Calculated properties

4H-silicon carbide, v_C, C site with quasi-cubic stacking, spin magnetic moments of 1 μB in the +1 charge state and 0 μB in the 0 charge state, with the 0 state in a metastable atomic configuration by HSE06 + one-dimensional multiphonon theory (remark: such values missed their lab check badly, and real capture can be far faster) → hole capture cross section by direct multiphonon emission at 300 K for the defect in charge state 0 2.7e-18 cm², hole capture cross section by direct multiphonon emission at 150 K for the defect in charge state 0 1.3e-18 cm², hole capture cross section by direct multiphonon emission at 450 K for the defect in charge state 0 6.9e-18 cm², hole capture coefficient Cp at 300 K by direct multiphonon capture, initial charge state 0 2.4e-11 cm³/s, apparent activation energy Eσ for hole capture at charge 0, from the cross-section near 300 K 0.05 eV
monoclinic HfO2 (P21/c), Sn on Hf's site next to a vacancy of O, on the O site with 3 Hf neighbours at a mean 2.08 Å, net spin 0 μB at charge +2 and 1 μB at charge +1, in a metastable form at charge +2 by HISS + one-dimensional multiphonon theory with HSE06 coupling (remark: one charge is never the lowest (negative U); from an extrapolated curve; other routes probably dominate; depends on where the coupling is taken; such values missed their lab check badly, and real capture can be far faster) → electron-capture cross section of the +2 charge state at 300 K, direct multiphonon process 3.9e-18 cm²
alpha-quartz silicon dioxide, Cd_Si, spin-polarized, total moment 0 μB at charge state 0 and 1 μB at charge state -1 by HISS + one-dimensional multiphonon theory with HSE06 coupling (remark: it has rearranged away from the named sites; a lower electronic state was found; the carrier changes its orbital on the way; one vibration describes it poorly; near or past the s-wave limit, so it only shows fast capture; such values missed their lab check badly, and real capture can be far faster) → hole capture cross section by direct multiphonon emission at 300 K for the defect in charge state -1 3.6e-12 cm²
zinc-blende SiGe (F-43m), interstitial Ge, an ordered alloy, net spin 1 μB at charge +1 and 0 μB at charge 0, in a metastable form at charge +1 by HSE06 + one-dimensional multiphonon theory (remark: one charge is never the lowest (negative U); the same atoms are lower as another defect; one vibration describes it poorly; from an extrapolated curve; other routes probably dominate; such values missed their lab check badly, and real capture can be far faster) → electron-capture cross section of the +1 charge state at 300 K, direct multiphonon process 3.7e-19 cm², electron-capture cross section of the +1 charge state at 150 K, direct multiphonon process 2.4e-22 cm², electron-capture cross section of the +1 charge state at 450 K, direct multiphonon process 1.2e-17 cm², nonradiative electron capture coefficient at 300 K, direct multiphonon emission, for a center initially in charge state +1 7.6e-12 cm³/s, activation energy of the electron capture cross-section near 300 K, charge state +1 0.25 eV
A-lanthanum(III) oxide, v_O, at the O site with 6 La neighbors (average distance 2.73 Å), spin moment 0 μB in the 0 charge state and 1 μB in the -1 charge state by HISS + one-dimensional multiphonon theory with HSE06 coupling (remark: one charge is never the lowest (negative U); from an extrapolated curve; such values missed their lab check badly, and real capture can be far faster) → electron-capture cross section of the 0 charge state at 300 K, direct multiphonon process 8.6e-17 cm²
monoclinic InGaZnO4 (IGZO) (P2/m), v_O–H_i pair, ordered-cation cell, O site, neighbours 1 Ga + 3 In, d_avg = 2.15 Å, M = 0 μB (q = +3), M = 1 μB (q = +2), metastable at q = +2 by HSE06 + one-dimensional multiphonon theory (remark: one charge is never the lowest (negative U); the pair isn't bound at some charges; an unsure charge correction; from an extrapolated curve; near or past the s-wave limit, so it only shows fast capture; such values missed their lab check badly, and real capture can be far faster) → electron-capture cross section of the +3 charge state at 300 K, direct multiphonon process 4.9e-12 cm², electron-capture cross section of the +3 charge state at 150 K, direct multiphonon process 7.8e-12 cm², electron-capture cross section of the +3 charge state at 450 K, direct multiphonon process 3.6e-12 cm², nonradiative electron capture coefficient at 300 K, direct multiphonon emission, for a center initially in charge state +3 0.00011 cm³/s, activation energy of the electron capture cross-section near 300 K, charge state +3 -0.02 eV
α-aluminium oxide, Sb_Al, spin-polarized, total moment 0 μB at charge state +2 and 1 μB at charge state +1 by DD-r²SCAN + one-dimensional multiphonon theory with HSE06 coupling (remark: one charge is never the lowest (negative U); from an extrapolated curve; other routes probably dominate; such values missed their lab check badly, and real capture can be far faster) → electron-capture cross section of the +2 charge state at 300 K, direct multiphonon process 1.2e-18 cm²
β-Ga2O3 (C2/m), Cu on Ga's site, on the Ga site with 6 O neighbours at a mean 2.00 Å, net spin 2 μB at charge 0 and 1 μB at charge -1 by DD-r²SCAN + one-dimensional multiphonon theory with HSE06 coupling (remark: the host also self-traps holes; other routes probably dominate; such values missed their lab check badly, and real capture can be far faster) → hole capture cross section by direct multiphonon emission at 300 K for the defect in charge state -1 2.1e-20 cm²
wurtzite gallium(III) nitride (P63mc), Ga_N, spin-polarized, total moment 0 μB at charge state +4 and 1 μB at charge state +3 by HISS + one-dimensional multiphonon theory with HSE06 coupling (remark: one charge is never the lowest (negative U); an unsure charge correction; other routes probably dominate; the repulsion is overstated; depends on where the coupling is taken; such values missed their lab check badly, and real capture can be far faster) → hole capture cross section by direct multiphonon emission at 300 K for the defect in charge state +3 8.6e-24 cm²
baddeleyite (zirconium oxide), Os_Zr, spin-polarized, total moment 3 μB at charge state +1 and 2 μB at charge state 0 by HSE06 + one-dimensional multiphonon theory (remark: from an extrapolated curve; other routes probably dominate; such values missed their lab check badly, and real capture can be far faster) → electron-capture cross section of the +1 charge state at 300 K, direct multiphonon process 6.6e-22 cm², electron-capture cross section of the +1 charge state at 150 K, direct multiphonon process 3.3e-22 cm², electron-capture cross section of the +1 charge state at 450 K, direct multiphonon process 2.9e-21 cm², nonradiative electron capture coefficient at 300 K, direct multiphonon emission, for a center initially in charge state +1 4.4e-15 cm³/s, activation energy of the electron capture cross-section near 300 K, charge state +1 0.07 eV
wurtzite AlN (P63mc), interstitial C, net spin 1 μB at charge +1 and 2 μB at charge 0 by r²SCAN + one-dimensional multiphonon theory with HSE06 coupling (remark: the spin is unsure; other routes probably dominate; such values missed their lab check badly, and real capture can be far faster) → electron-capture cross section of the +1 charge state at 300 K, direct multiphonon process 7.5e-21 cm²
diamond cubic silicon, Sn_Si–H_i pair, net spin moment: 0 μB for charge +1, 1 μB for charge 0, metastable defect configuration for charge +1 by DD-r²SCAN + one-dimensional multiphonon theory with HSE06 coupling (remark: one charge is never the lowest (negative U); such values missed their lab check badly, and real capture can be far faster) → hole capture cross section by direct multiphonon emission at 300 K for the defect in charge state 0 1.2e-14 cm²
monoclinic HfZrO4 (HZO) (Pc), Pt_Hf, spin-polarized, total moment 1 μB at charge state +1 and 0 μB at charge state 0 by HSE06 + one-dimensional multiphonon theory (remark: the host also self-traps holes; from an extrapolated curve; such values missed their lab check badly, and real capture can be far faster) → hole capture cross section by direct multiphonon emission at 300 K for the defect in charge state 0 9.9e-15 cm², hole capture cross section by direct multiphonon emission at 150 K for the defect in charge state 0 1.5e-14 cm², hole capture cross section by direct multiphonon emission at 450 K for the defect in charge state 0 7.5e-15 cm², hole capture coefficient Cp at 300 K by direct multiphonon capture, initial charge state 0 7.3e-08 cm³/s, apparent activation energy Eσ for hole capture at charge 0, from the cross-section near 300 K -0.02 eV
β-silicon nitride (P63/m), P_Si–H_i pair, net spin moment: 0 μB for charge +2, 1 μB for charge +1, metastable defect configuration for charge +2 by r²SCAN + one-dimensional multiphonon theory with HSE06 coupling (remark: a lower electronic state was found; it has rearranged away from the named sites; one charge is never the lowest (negative U); the pair isn't bound at some charges; the carrier changes its orbital on the way; one vibration describes it poorly; from an extrapolated curve; near or past the s-wave limit, so it only shows fast capture; such values missed their lab check badly, and real capture can be far faster) → electron-capture cross section of the +2 charge state at 300 K, direct multiphonon process 3.9e-13 cm²
zinc-blende GaAs (F-43m), vacancy of As, net spin 0 μB at charge +3 and 1 μB at charge +2 by HSE06 + one-dimensional multiphonon theory (remark: one charge is never the lowest (negative U); depends on where the coupling is taken; such values missed their lab check badly, and real capture can be far faster) → hole capture cross section by direct multiphonon emission at 300 K for the defect in charge state +2 1.2e-18 cm², hole capture cross section by direct multiphonon emission at 150 K for the defect in charge state +2 2.4e-19 cm², hole capture cross section by direct multiphonon emission at 450 K for the defect in charge state +2 2e-18 cm², hole capture coefficient Cp at 300 K by direct multiphonon capture, initial charge state +2 1.8e-11 cm³/s, apparent activation energy Eσ for hole capture at charge +2, from the cross-section near 300 K 0.04 eV
cubic indium(III) phosphide (F-43m), v_P, spin-polarized, total moment 1 μB at charge state 0 and 0 μB at charge state -1 by r²SCAN + one-dimensional multiphonon theory with HSE06 coupling (remark: one charge is never the lowest (negative U); other routes probably dominate; such values missed their lab check badly, and real capture can be far faster) → electron-capture cross section of the 0 charge state at 300 K, direct multiphonon process 1.9e-17 cm²